Computed values

We ran transition-state theory on r2SCAN+rVV10 on the reaction O-H* + Ru(cymene)(chd) → O-Ru(cymene)(chd·H)* (Ru(cymene)(chd) = (1,3-cyclohexadiene)(p-cymene)ruthenium) at a full inhibitor layer of bis(dimethylamino)dimethylsilane (bound by SiMe2(NMe2)2 + H* → SiC4H12N* + C2H7N; 0.7 per nm²) on methylated a-SiO2 (SiOCH model) with 2.8 Si-CH3 and 1.4 OH per nm² (1.45 nm² periodic slab, gas held at 10 Pa) (remark: not checked against measurements; from a constrained structure, not a true saddle; one patch of a glass that a learned potential made; the product can fall back, so it assumes a further step that takes 1 s; the slab may have a lower form; with estimated vibrations) and found that its log10(net TOF / s⁻¹) at 150 °C, without competing reactions is -16.7, its log10(net TOF / s⁻¹) at 250 °C, without competing reactions is -14.2 and its log10(net TOF / s⁻¹) at 350 °C, without competing reactions is -13.8.

When the reaction [C6H6N]* + HfCl4 → Cl* + [C6H6N]HfCl3 at a full inhibitor layer of aniline (bound by aniline + OH* → C6H6N* + H2O; 2.7 per nm²) on a-MoO3 with 4.1 OH/nm² (Mo native oxide model) (1.46 nm² periodic slab, gas held at 10 Pa) is calculated with transition-state theory on rev-vdW-DF2//r2SCAN+rVV10 (remark: not checked against measurements; from a constrained structure, not a true saddle; one patch of a glass that a learned potential made; the products lie above the transition state; with estimated vibrations), the log10(net TOF / s⁻¹) at 150 °C, without competing reactions is -7.2, the log10(net TOF / s⁻¹) at 250 °C, without competing reactions is -5.9 and the log10(net TOF / s⁻¹) at 350 °C, without competing reactions is -5.1.

When the reaction O-H* + MoO2Br2 → O-MoO2Br* + HBr on OH-terminated amorphous TiO2 (4.1 OH nm⁻²) (1.46 nm² periodic slab, gas held at 10 Pa) is calculated with transition-state theory on ωB97M-V//r2SCAN+rVV10 (remark: r2SCAN+rVV10 missed its lab check on sticking probabilities; a higher saddle may lie on the way; a lower path may exist; one patch of a glass that a learned potential made), the log10(net TOF / s⁻¹) at 150 °C, without competing reactions is 4.2, the log10(net TOF / s⁻¹) at 250 °C, without competing reactions is 4.1, the log10(net TOF / s⁻¹) at 350 °C, without competing reactions is 4.1 and the log10(net TOF / s⁻¹) at 450 °C, without competing reactions is 3.9.

When the reaction Ru(EtCp)2 → Ru(EtCp)* + EtCp* (Ru(EtCp)2 = bis(ethylcyclopentadienyl)ruthenium) at a full inhibitor layer of butylphosphonic acid (bound by BuPO3H2 → PC4H10O3* + ½ H2; 5.4 per nm²), less one molecule per cell, on W (110), bare (1.48 nm² periodic slab, gas held at 10 Pa) is calculated with transition-state theory on r2SCAN+rVV10 (remark: not checked against measurements; from a constrained structure, not a true saddle; the final products' energy is unknown; the inhibitors move aside, over an unknown barrier; the reference layer relaxed to a lower form; with estimated vibrations), the log10(net TOF / s⁻¹) at 150 °C, without competing reactions is -106.1, the log10(net TOF / s⁻¹) at 250 °C, without competing reactions is -86.2 and the log10(net TOF / s⁻¹) at 350 °C, without competing reactions is -72.6.

We ran transition-state theory on HSE06-D3(BJ)//r2SCAN+rVV10 on the reaction N-H* + Ru(tmm)(CO)3 → N-Ru(CO)3(tmm·H)* (Ru(tmm)(CO)3 = tricarbonyl(trimethylenemethane)ruthenium) at a full inhibitor layer of benzoic acid (bound by PhCOOH + NH2* → C7H5O2* + NH3; 4.3 per nm²) on amorphous Si3N4 with 4.3 NH2 and 4.3 NH per nm² (1.16 nm² cell, gas at 10 Pa) (remark: not checked against measurements; from a constrained structure, not a true saddle; its edge-sharing tetrahedra may be unusually reactive; one patch of a glass that a learned potential made; the final products' energy is unknown; the slab has a lower form; with estimated vibrations) and found that its log10(net TOF / s⁻¹) at 150 °C, without competing reactions is -58.2, its log10(net TOF / s⁻¹) at 250 °C, without competing reactions is -47.2 and its log10(net TOF / s⁻¹) at 350 °C, without competing reactions is -39.7.

We ran transition-state theory on r2SCAN+rVV10 on the reaction Mo(NtBu)2(NMe2)2 → Mo(NtBu)(NMe2)2* + NtBu* (Mo(NtBu)2(NMe2)2 = bis(tert-butylimido)bis(dimethylamido)molybdenum) at a full inhibitor layer of pyridine (bound by pyridine → C5H4N* + ½ H2; 4.6 per nm²), less one molecule per cell, on bare Mo(110) (1.54 nm² cell, gas at 10 Pa) (remark: not checked against measurements; from a constrained structure, not a true saddle; its electronic state is in doubt; the final products' energy is unknown; the inhibitors move aside, over an unknown barrier; with estimated vibrations) and found that its log10(net TOF / s⁻¹) at 150 °C, without competing reactions is -52.5, its log10(net TOF / s⁻¹) at 250 °C, without competing reactions is -43.7 and its log10(net TOF / s⁻¹) at 350 °C, without competing reactions is -37.7.

We ran transition-state theory on r2SCAN+rVV10 on the reaction Ru(tmm)(CO)3 → C7H5O3Ru* + H* (by C-H scission; Ru(tmm)(CO)3 = tricarbonyl(trimethylenemethane)ruthenium) at a full inhibitor layer of bis(dimethylamino)dimethylsilane (bound by SiMe2(NMe2)2 → SiC6H17N2* + ½ H2; 0.7 per nm²) on Co (0001), bare (1.47 nm² periodic slab, gas held at 10 Pa) (remark: not checked against measurements; assumes that the H is carried off; with estimated vibrations) and found that its log10(net TOF / s⁻¹) at 150 °C, without competing reactions is 4.2, its log10(net TOF / s⁻¹) at 250 °C, without competing reactions is 4.2 and its log10(net TOF / s⁻¹) at 350 °C, without competing reactions is 4.1.

When the reaction N-H* + SiH3Cl → N-SiH3* + HCl on a-Si2N2O (NH2: 1.7 nm⁻², OH: 3.4 nm⁻², NH: 3.4 nm⁻²) (1.18 nm² periodic slab, gas held at 10 Pa) is calculated with transition-state theory on r2SCAN+rVV10 (remark: this method missed its lab check on sticking probabilities; its edge-sharing tetrahedra may be unusually reactive; one patch of a glass that a learned potential made; the adsorbed by-product has given its proton to another atom; the saddle may be that of another motion; the slab has a lower form), the log10(net TOF / s⁻¹) at 150 °C, without competing reactions is -3.3, the log10(net TOF / s⁻¹) at 250 °C, without competing reactions is -2.8, the log10(net TOF / s⁻¹) at 350 °C, without competing reactions is -2.4 and the log10(net TOF / s⁻¹) at 450 °C, without competing reactions is -2.1.